First-principles data

[r²SCAN] rhombohedral MoScN2 [R-3m]: orbital-resolved DOS at EF for Sc 3d (eV⁻¹ per Sc atom) = 0.062, orbital-resolved DOS at EF for Mo 4d (eV⁻¹ per Mo atom) = 0.57, orbital-resolved DOS at EF for N 2p (eV⁻¹ per N atom) = 0.11
[r²SCAN] tetragonal InRh2Si [P4/mmm]: orbital-resolved DOS at EF for Rh 4d (eV⁻¹ per Rh atom) = 0.34, orbital-resolved DOS at EF for In 5s (eV⁻¹ per In atom) = 0.034, orbital-resolved DOS at EF for In 5p (eV⁻¹ per In atom) = 0.16, orbital-resolved DOS at EF for Si 3p (eV⁻¹ per Si atom) = 0.15
[r²SCAN+U+rVV10] monoclinic MnAgTlBr5 [C2/c]: orbital-resolved DOS at EF for Tl 6s (eV⁻¹ per Tl atom) = 0.025, orbital-resolved DOS at EF for Tl 6p (eV⁻¹ per Tl atom) = 0.007, orbital-resolved DOS at EF for Ag 4d (eV⁻¹ per Ag atom) = 0.32, orbital-resolved DOS at EF for Mn 3d (eV⁻¹ per Mn atom) = 0.23, orbital-resolved DOS at EF for Br 4p (eV⁻¹ per Br atom) = 0.32
[r²SCAN] rhombohedral Zn3Pd4Sc [R-3m]: orbital-resolved DOS at EF for Sc 3d (eV⁻¹ per Sc atom) = 0.72, orbital-resolved DOS at EF for Pd 4d (eV⁻¹ per Pd atom) = 0.25, orbital-resolved DOS at EF for Zn 3d (eV⁻¹ per Zn atom) = 0.007
[r²SCAN] orthorhombic NiCoSi [Pnma]: orbital-resolved DOS at EF for Co 3d (eV⁻¹ per Co atom) = 0.61, orbital-resolved DOS at EF for Ni 3d (eV⁻¹ per Ni atom) = 0.48, orbital-resolved DOS at EF for Si 3p (eV⁻¹ per Si atom) = 0.13
[r²SCAN] cubic Fe3Mg4Yb4H22 [P-43m]: orbital-resolved DOS at EF for Yb 5d (eV⁻¹ per Yb atom) = 0.009, orbital-resolved DOS at EF for Yb 4f (eV⁻¹ per Yb atom) = 1.29, orbital-resolved DOS at EF for Fe 3d (eV⁻¹ per Fe atom) = 0.027, orbital-resolved DOS at EF for H 1s (eV⁻¹ per H atom) = 0.001
[r²SCAN] orthorhombic Au5CuSc6 [Cmmm]: orbital-resolved DOS at EF for Sc 3d (eV⁻¹ per Sc atom) = 0.77, orbital-resolved DOS at EF for Cu 3d (eV⁻¹ per Cu atom) = 0.13, orbital-resolved DOS at EF for Au 5d (eV⁻¹ per Au atom) = 0.086
[r²SCAN] tetragonal In5TiMg4 [P4/mmm]: orbital-resolved DOS at EF for Ti 3d (eV⁻¹ per Ti atom) = 1.12, orbital-resolved DOS at EF for In 5s (eV⁻¹ per In atom) = 0.080, orbital-resolved DOS at EF for In 5p (eV⁻¹ per In atom) = 0.40
[r²SCAN] cubic ZnRuFeTa [F-43m]: orbital-resolved DOS at EF for Ta 5d (eV⁻¹ per Ta atom) = 0.18, orbital-resolved DOS at EF for Fe 3d (eV⁻¹ per Fe atom) = 0.65, orbital-resolved DOS at EF for Ru 4d (eV⁻¹ per Ru atom) = 0.25, orbital-resolved DOS at EF for Zn 3d (eV⁻¹ per Zn atom) = 0.012
[r²SCAN] tetragonal Fe4ScYB4 [P4/mmm]: orbital-resolved DOS at EF for Y 4d (eV⁻¹ per Y atom) = 0.32, orbital-resolved DOS at EF for Sc 3d (eV⁻¹ per Sc atom) = 0.43, orbital-resolved DOS at EF for Fe 3d (eV⁻¹ per Fe atom) = 0.43, orbital-resolved DOS at EF for B 2p (eV⁻¹ per B atom) = 0.18
[r²SCAN] cubic Ni21Sc2B6 [Fm-3m]: orbital-resolved DOS at EF for Sc 3d (eV⁻¹ per Sc atom) = 0.20, orbital-resolved DOS at EF for Ni 3d (eV⁻¹ per Ni atom) = 0.57, orbital-resolved DOS at EF for B 2p (eV⁻¹ per B atom) = 0.18
[r²SCAN] tetragonal Ga2PdIrSr [I-4m2]: orbital-resolved DOS at EF for Sr 4d (eV⁻¹ per Sr atom) = 0.43, orbital-resolved DOS at EF for Ir 5d (eV⁻¹ per Ir atom) = 0.45, orbital-resolved DOS at EF for Pd 4d (eV⁻¹ per Pd atom) = 0.13, orbital-resolved DOS at EF for Ga 4s (eV⁻¹ per Ga atom) = 0.058, orbital-resolved DOS at EF for Ga 4p (eV⁻¹ per Ga atom) = 0.41